Calculated properties

Compound	Space group	Case	Theory	Remark	Result
Ni5Cu7	P3m1	-1.2% biaxial strain in the (0001) plane	PET-OMat-S (machine-learned potential)	-	strain energy Es 3.634 meV/atom; mean biaxial stress (tension positive) -4.482 GPa
hexagonal TaNbPd₆	P6̄m2, no. 187	+2% biaxial strain in the (11-20) plane, other dimensions held	r2SCAN meta-GGA	-	calculated band gap 0.00 eV
orthorhombic TiBrI₂	Ama2, no. 40	+2% uniaxial strain along [010]	r2SCAN+D3(BJ)	-	cell volume per atom 34.9 Å^3/atom
tetragonal V₄Nb₄Mo	I4/mmm, no. 139	-	PET-OMat-S (machine-learned potential)	-	C11 228.8 GPa; C12 139.4 GPa; C13 139.0 GPa; C33 230.5 GPa; C44 -9.69 GPa
trigonal Ta₃Pt₃Cu₄	P3m1, no. 156	-	EAM (force field)	without LO-TO splitting	highest phonon wavenumber at q = 0 (without LO–TO splitting) 244 cm⁻¹
tetragonal Ti₂Nb₂WRu₃	P4mm, no. 99	P4mm order with 17% unlike pairs	HSE06 hybrid DFT	-	electronic DOS in a window of about ±0.4 eV centered on the Fermi energy 0.371 states/eV per atom
rhombohedral Al₃BP₄	R3m, no. 160	-	revTPSS	-	calculated band gap 1.18 eV
monoclinic Na₅HF₄	C2/m, no. 12	+1% biaxial strain in the (010) plane	r2SCAN meta-GGA	-	calculated band gap 4.96 eV
Ti2Se3Te	P-6m2	-	rev-vdW-DF2	-	cell volume per atom 23.0 Å^3/atom
tetragonal Ti₂Ag	I4/mmm, no. 139	-2.25% uniaxial strain along [001]	r2SCAN meta-GGA	-	mean ε_trans 0.969 %
trigonal PbWS₂Se₂	P3̄m1, no. 164	-	r2SCAN+rVV10	-	formation energy from the elements -0.16 eV atom⁻¹
Mn5Al6	Immm	-	DFT (PBEsol)	-	formation energy from the elements -0.18 eV atom⁻¹
tetragonal HfPdMn	I4mm, no. 107	-	BEEF-vdW	not the ground state	electronic DOS in a window of about ±0.2 eV centered on the Fermi energy 0.653 states/eV per atom; average Fermi velocity 4.029 10⁵ m/s; DOS spin polarization near EF -15.49 %; largest local spin magnetic moment μ_spin 3.401 μB
Cr2Fe2PtNi3	I4mm	-	r2SCAN meta-GGA	doubtful: it relaxed to a cell whose proportions differ from the given one's by over 8%	total magnetic moment per atom 1.65 μB per atom
tetragonal BaLuFe₂O₅	P4/mmm, no. 123	-	r2SCAN meta-GGA	-	electronic DOS in a window of about ±0.2 eV centered on the Fermi energy 0.229 states/eV per atom; DOS spin polarization near EF -61.50 %; largest local spin magnetic moment μ_spin 3.853 μB
tetragonal FeRh₂Al	P4/mmm, no. 123	-	PBEsol+DMFT	-	largest paramagnetic-state d-shell local moment at long times 2.965 μB; largest instantaneous d-electron local moment 3.096 μB
orthorhombic Fe₃PtNi₄	Pmmm, no. 47	-	SCAN	-	total magnetic moment per atom 1.49 μB per atom
monoclinic ZrSn₂S₄Se₂	Cm, no. 8	+1.6% uniaxial strain along [010]	r2SCAN+D3(BJ)	-	cell volume per atom 24.5 Å^3/atom
MnPdN2	I-42d	-3.6% uniaxial strain along [100]	DFT (PBEsol)	-	electronic DOS in a window of about ±0.2 eV centered on the Fermi energy 0.711 states/eV per atom; strain energy Es 3.264 meV/atom; stress along the uniaxial loading direction (positive for tension) -3.098 GPa
orthorhombic ReFe₂Si₃	Cmmm, no. 65	-	PBEsol+SOC	-	total magnetic moment per atom 0.55 μB per atom
hexagonal Ni₃InSn₂	P6/mmm, no. 191	-	r2SCAN meta-GGA	-	formation energy from the elements -0.25 eV atom⁻¹
Nb2Co3Cu	R-3m	-	HSE06 hybrid DFT	-	electronic DOS in a window of about ±0.2 eV centered on the Fermi energy 0.551 states/eV per atom
orthorhombic Ta₁₅Co	Cmmm, no. 65	-	DFT (PBEsol)	-	θD from elastic constants 249.6 K
tetragonal Ti₃TaCo₄	P4/mmm, no. 123	-	SevenNet-l3i5 (machine-learned potential)	-	cell volume per atom 13.4 Å^3/atom